Calculated properties

Crystal, Case, Method, Remark, Q_Bader of Pt (ground state) [e], Bader charge of Pt with the core hole (hole charge included) [e]
clean Pt(111) surface, "surface Pt atom (bonded to 9 Pt, and to F of the adsorbate; 0.1 Å above the adsorbate-free surface's top heavy atom; one of 2 alike) beside reacted XeF2 (split into Xe (on Pt) and 2 × F (on Pt)), coverage 0.94 per nm²", r²SCAN on r²SCAN+rVV10 geometries, other products may be lower, 0.30, 0.28